Computed values

La3SnO (Cmmm) by r2SCAN+rVV10 => mean atoms-in-molecules (AIM) charge on La 1.07 e, mean atoms-in-molecules (AIM) charge on Sn -1.77 e, mean atoms-in-molecules (AIM) charge on O -1.45 e
tetragonal Ni4(PO4)3 (I-42d) by r2SCAN+U => mean atoms-in-molecules (AIM) charge on Ni 1.46 e, mean atoms-in-molecules (AIM) charge on P 3.87 e, mean atoms-in-molecules (AIM) charge on O -1.45 e
trigonal CoSbAsO6 (P-31c) by r2SCAN+U => mean atoms-in-molecules (AIM) charge on Co 1.50 e, mean atoms-in-molecules (AIM) charge on Sb 3.07 e, mean atoms-in-molecules (AIM) charge on As 2.86 e, mean atoms-in-molecules (AIM) charge on O -1.24 e
orthorhombic barium vanadium trisulfide (Cmc21) by r²SCAN => mean atoms-in-molecules (AIM) charge on Ba 1.56 e, mean atoms-in-molecules (AIM) charge on V 1.56 e, mean atoms-in-molecules (AIM) charge on S -1.04 e
monoclinic C16H16FNO3 (P21) by r2SCAN+rVV10 => mean atoms-in-molecules (AIM) charge on C 0.28 e, mean atoms-in-molecules (AIM) charge on H 0.06 e, mean atoms-in-molecules (AIM) charge on O -1.15 e, mean atoms-in-molecules (AIM) charge on N -1.30 e, mean atoms-in-molecules (AIM) charge on F -0.70 e
LaCu12Be (Fm-3c) by r²SCAN => mean atoms-in-molecules (AIM) charge on La 1.65 e, mean atoms-in-molecules (AIM) charge on Cu -0.26 e, mean atoms-in-molecules (AIM) charge on Be 1.44 e
C11H15ClN4O (P-1) by r2SCAN+rVV10 => mean atoms-in-molecules (AIM) charge on C 0.46 e, mean atoms-in-molecules (AIM) charge on H 0.10 e, mean atoms-in-molecules (AIM) charge on O -1.19 e, mean atoms-in-molecules (AIM) charge on N -1.31 e, mean atoms-in-molecules (AIM) charge on Cl -0.23 e
orthorhombic CaBi2S4 (Cmcm) by r2SCAN+rVV10 => mean atoms-in-molecules (AIM) charge on Ca 1.55 e, mean atoms-in-molecules (AIM) charge on Bi 1.40 e, mean atoms-in-molecules (AIM) charge on S -1.09 e
triclinic C11H14Cl2F4N2OOs (P-1) by r2SCAN+rVV10 => mean atoms-in-molecules (AIM) charge on N -1.34 e, mean atoms-in-molecules (AIM) charge on H 0.22 e, mean atoms-in-molecules (AIM) charge on Os 2.08 e, mean atoms-in-molecules (AIM) charge on C 0.23 e, mean atoms-in-molecules (AIM) charge on O -1.24 e, mean atoms-in-molecules (AIM) charge on Cl -0.56 e
NaCuPuTe3 (Cmcm) by r2SCAN+rVV10 => mean atoms-in-molecules (AIM) charge on Na 0.87 e, mean atoms-in-molecules (AIM) charge on Cu 0.15 e, mean atoms-in-molecules (AIM) charge on Pu 1.58 e, mean atoms-in-molecules (AIM) charge on Te -0.87 e
cubic DyRuGa3 (Pm-3m) by r²SCAN => mean atoms-in-molecules (AIM) charge on Dy 1.49 e, mean atoms-in-molecules (AIM) charge on Ru -0.98 e, mean atoms-in-molecules (AIM) charge on Ga -0.17 e
monoclinic NiIr5 (Cm) by r²SCAN => mean atoms-in-molecules (AIM) charge on Ni 0.37 e, mean atoms-in-molecules (AIM) charge on Ir -0.07 e
hexagonal Mg14GaSb (P-6m2) by r²SCAN => mean atoms-in-molecules (AIM) charge on Mg 0.96 e, mean atoms-in-molecules (AIM) charge on Ga -2.81 e, mean atoms-in-molecules (AIM) charge on Sb -2.76 e
wurtzite cuprous hydride by r²SCAN => mean atoms-in-molecules (AIM) charge on Cu 0.39 e, mean atoms-in-molecules (AIM) charge on H -0.39 e
monoclinic RbAgAu2S2 (C2/m) by r2SCAN+rVV10 => mean atoms-in-molecules (AIM) charge on Rb 0.84 e, mean atoms-in-molecules (AIM) charge on Ag 0.33 e, mean atoms-in-molecules (AIM) charge on Au -0.02 e, mean atoms-in-molecules (AIM) charge on S -0.56 e
tetragonal Ca4AgSn3 (P4/mmm) by r²SCAN => mean atoms-in-molecules (AIM) charge on Ca 1.34 e, mean atoms-in-molecules (AIM) charge on Ag -0.99 e, mean atoms-in-molecules (AIM) charge on Sn -1.45 e
orthorhombic AuZrTe2 (Amm2) by r2SCAN+rVV10 => mean atoms-in-molecules (AIM) charge on Au -0.60 e, mean atoms-in-molecules (AIM) charge on Zr 1.71 e, mean atoms-in-molecules (AIM) charge on Te -0.56 e
rhombohedral CaLa2Co (R-3m) by r²SCAN => mean atoms-in-molecules (AIM) charge on Ca 0.08 e, mean atoms-in-molecules (AIM) charge on La 0.68 e, mean atoms-in-molecules (AIM) charge on Co -1.45 e
monoclinic NiAu2GeO4 (P2/m) by r2SCAN+U => mean atoms-in-molecules (AIM) charge on Ni 1.33 e, mean atoms-in-molecules (AIM) charge on Au 0.45 e, mean atoms-in-molecules (AIM) charge on Ge 2.48 e, mean atoms-in-molecules (AIM) charge on O -1.18 e
Tl3U3NpS8 (R-3m) by r2SCAN+rVV10 => mean atoms-in-molecules (AIM) charge on Tl 0.61 e, mean atoms-in-molecules (AIM) charge on U 1.97 e, mean atoms-in-molecules (AIM) charge on Np 1.88 e, mean atoms-in-molecules (AIM) charge on S -1.20 e
monoclinic Fr6I5Cl (C2/m) by r2SCAN+rVV10 => mean atoms-in-molecules (AIM) charge on Fr 0.83 e, mean atoms-in-molecules (AIM) charge on I -0.82 e, mean atoms-in-molecules (AIM) charge on Cl -0.87 e
Na2FeF6 (I4/mmm) by r2SCAN+U => mean atoms-in-molecules (AIM) charge on Na 0.93 e, mean atoms-in-molecules (AIM) charge on Fe 2.20 e, mean atoms-in-molecules (AIM) charge on F -0.68 e
Fr2PdBr6 (Fm-3m) by r2SCAN+rVV10 => mean atoms-in-molecules (AIM) charge on Fr 0.85 e, mean atoms-in-molecules (AIM) charge on Pd 0.73 e, mean atoms-in-molecules (AIM) charge on Br -0.41 e
La4Ni3O8 (I4/mmm) by r2SCAN+U => mean atoms-in-molecules (AIM) charge on La 2.08 e, mean atoms-in-molecules (AIM) charge on Ni 0.81 e, mean atoms-in-molecules (AIM) charge on O -1.35 e
C16H13N3S2 (P21) by r2SCAN+rVV10 => mean atoms-in-molecules (AIM) charge on C 0.13 e, mean atoms-in-molecules (AIM) charge on H 0.09 e, mean atoms-in-molecules (AIM) charge on N -1.23 e, mean atoms-in-molecules (AIM) charge on S 0.21 e
monoclinic Ca3Au3Sn (C2/m) by r²SCAN => mean atoms-in-molecules (AIM) charge on Ca 1.41 e, mean atoms-in-molecules (AIM) charge on Au -1.35 e, mean atoms-in-molecules (AIM) charge on Sn -0.18 e
cubic Pd2AgBi (Fm-3m) by r²SCAN => mean atoms-in-molecules (AIM) charge on Pd -0.29 e, mean atoms-in-molecules (AIM) charge on Ag 0.07 e, mean atoms-in-molecules (AIM) charge on Bi 0.50 e
tetragonal ScCoRu2C (P4/mmm) by r²SCAN => mean atoms-in-molecules (AIM) charge on Sc 1.59 e, mean atoms-in-molecules (AIM) charge on Co 0.17 e, mean atoms-in-molecules (AIM) charge on Ru -0.32 e, mean atoms-in-molecules (AIM) charge on C -1.12 e
monoclinic CsTlThTe3 (P21/m) by r2SCAN+rVV10 => mean atoms-in-molecules (AIM) charge on Cs 0.79 e, mean atoms-in-molecules (AIM) charge on Tl 0.22 e, mean atoms-in-molecules (AIM) charge on Th 2.03 e, mean atoms-in-molecules (AIM) charge on Te -1.01 e
monoclinic dibarium trisilicate (P21) by r²SCAN => mean atoms-in-molecules (AIM) charge on Ba 1.67 e, mean atoms-in-molecules (AIM) charge on Si 3.32 e, mean atoms-in-molecules (AIM) charge on O -1.66 e
monoclinic Ca4Ga2Sn5 (P2/m) by r²SCAN => mean atoms-in-molecules (AIM) charge on Ca 1.39 e, mean atoms-in-molecules (AIM) charge on Ga -0.67 e, mean atoms-in-molecules (AIM) charge on Sn -0.84 e
rhombohedral Li3Sc3HfS8 (R-3m) by r²SCAN => mean atoms-in-molecules (AIM) charge on Li 0.91 e, mean atoms-in-molecules (AIM) charge on Sc 1.88 e, mean atoms-in-molecules (AIM) charge on Hf 2.26 e, mean atoms-in-molecules (AIM) charge on S -1.33 e